{"compound": "isolated Mo⁰–Mo⁰ atom pair", "system": "lowest electronic state found, relative to the separate atoms", "method": "scalar-relativistic Hartree-Fock", "remark": "not checked against measurements", "interaction energy ΔE_int at 1.3 Å [eV]": 40.64, "interaction energy ΔE_int at 1.4 Å [eV]": 24.96, "interaction energy ΔE_int at 1.5 Å [eV]": 15.71, "interaction energy ΔE_int at 1.6 Å [eV]": 10.17, "interaction energy ΔE_int at 1.8 Å [eV]": 4.932, "interaction energy ΔE_int at 2 Å [eV]": 2.739}
{"compound": "zinc-blende GaAs", "space_group": "F-43m", "system": "Al on Ga's site, with the pure elements as reservoirs", "method": "r²SCAN with HSE06 band edges", "remark": "not checked against measurements", "midgap formation energy [eV]": -0.32, "equilibrium charge state for a mid-gap Fermi level [e]": 0.00}
{"compound": "the reaction Si2H6* + I* → SiH3SiH2* + HI* on Si-terminated TaSi2(10-12)", "method": "harmonic transition-state theory on r²SCAN+rVV10//rev-vdW-DF2", "remark": "the same calculation in rev-vdW-DF2 missed its lab check on barriers", "log₁₀(k_−1/s⁻¹), reverse step, per site with θ = 1 for each reacting adsorbate, T = 300 °C": 10.6}
{"compound": "an extra Si atom in amorphous Cu50Ta50", "system": "relaxed from the largest voids, mean over sites", "method": "RPBE on r²SCAN geometries", "remark": "the same calculation in r2SCAN missed its lab check; a learned potential made the glass; other atoms move most in some hops; single hops understate the barrier to diffusion", "activation energy of the lowest-barrier elementary jump [eV]": 0.77}
{"compound": "second intermediate in the aqueous cleavage of the Si-N bond of Si(NHSiH3)2(NH2)-NHSiH3 (a cluster model of silicon nitride) by water", "system": "3 further explicit waters, in pure water, associative path; at this point: adduct", "method": "B3LYP-D4/C-PCM", "internuclear distance of the scissile Si–N bond to the leaving group [Å]": 2.090, "Si–O bond distance (new bond) [Å]": 1.604, "angle of the new bond relative to the bond to the leaving group [deg]": 91}
{"compound": "MoO2Cl2 adsorbed on the clean Cu(111) surface", "system": "coverage 1.14 per nm², reacted: split into MoO2Cl (on Cu) and Cl (on Cu), 1 Mo-Cl bond opened", "method": "vdW-DF2", "remark": "the same calculation in r2SCAN+rVV10 missed its lab check; other products may be lower", "reactive chemisorption energy, gas-phase reference (negative = exothermic) [eV]": -0.66}
{"compound": "dissociation of adsorbed CH3NH into CH2NH* and H* on Al-terminated Al3Ti(110)", "method": "RPBE//rev-vdW-DF2", "remark": "not checked against measurements", "ΔE_rxn (species adsorbed separately) [eV]": 1.16}
{"compound": "reaction [RhCl5(H2O)]²⁻ + Cl⁻ ⇌ [RhCl6]³⁻ + H2O in aqueous solution", "method": "ωB97M-V/SMD//B3LYP-D4 with no outer waters", "remark": "this method missed its lab check; the method's mean absolute error on like measurements is 8.1 log units", "log stability constant (log₁₀ K) at 25 °C": -1.9, "ΔG°_rxn(25 °C) [kJ mol⁻¹]": 10.7}